{"formula": "tetragonal Cu₂PtCo", "sg": "I-4m2, No. 119", "case": "(100) surface, 7.4 Å film", "xc": "SCAN+rVV10", "density of states within about 0.2 eV of the Fermi level [states/eV per atom]": 0.476, "spin polarisation near the Fermi level [%]": -36.80, "largest spin moment on one atom [μB]": 2.115}